First-principles data

| crystal | symmetry | case | method | distance from the Nb atom to its nearest neighbour, O (charge +4) [Å] | displacement of the Nb atom from the lattice site (charge +4) [Å] | distance from the Nb atom to its nearest neighbour, O (charge +3) [Å] | displacement of the Nb atom from the lattice site (charge +3) [Å] | distance from the Nb atom to its nearest neighbour, O (charge -1) [Å] | displacement of the Nb atom from the lattice site (charge -1) [Å] |
|---|---|---|---|---|---|---|---|---|---|
| ferroelectric lithium tantalate | R3c | Nb incorporated on the Li sublattice | DFT (r2SCAN) | 1.92 | 0.04 | 1.93 | 0.11 | 2.18 | 0.40 |